crystal, case, method, remark, initial-state component of the Hf 4f7/2 binding energy shift with respect to the substrate line [eV]
fluorinated m-HfO₂(-111) slab with 18.3 F atoms per nm² of surface, "surface Hf atom (bonded to 3 O, 4 F and H; 2.2 Å below the adsorbate-free surface's top heavy atom) beside intact adsorbed SiH3(NiPr2), coverage = 0.76/nm2", r2SCAN ΔSCF on r2SCAN+rVV10 geometries, "its lab check passed, but had no case like this; the surface is metastable, as it has a lower form; a bond of the surface opens; less sure for a transition metal in a compound", 0.63